## MoHF<sub>5</sub>* dissociation to MoF<sub>5</sub>* + H* at the (110) surface of molybdenum
rev-vdW-DF2 results
remark: this method missed its lab check; the barrier may be too low, as DFT didn't follow the whole path
activation barrier relative to the adsorbed reactant: 0.57 eV

## a-SiO<sub>2</sub> (4.1 OH/nm²), Si atom (in ClHSi; bonded to H and Cl, and to 2 O of the surface) of the adsorbed product of the step O-H* + O-SiHCl2* → (O)2SiHCl* + HCl (earlier: SiHCl3 binds at O-H and loses Cl as HCl), coverage 0.69 per nm²
HSE06 ΔSCF on r2SCAN+rVV10 geometries results
remark: not checked against measurements; one small patch, and a learned potential made the glass; the surface is metastable, as it has a lower form; the product may have lower forms
Si 2p3/2 binding energy shift vs. gaseous SiHCl<sub>3</sub> (reference Si bonded to H and 3 Cl): -0.82 eV